Crystal	Case	Theory	Remark	Isotropic ⁶⁷Zn hyperfine coupling a [MHz]	Axial ⁶⁷Zn hyperfine coupling b (A∥ = a + 2b) [MHz]
zincite (zinc monoxide)	(N_O + Na_Zn) complex, charge -1, spin 1/2, about C3v symmetry, nucleus: Zn with 4 O at 1.97 to 2.00 Å, 2.89 Å from the atom with the most spin	PBEsol on HSE06 geometries	the isotropic part lacks core polarization	-3.73	0.46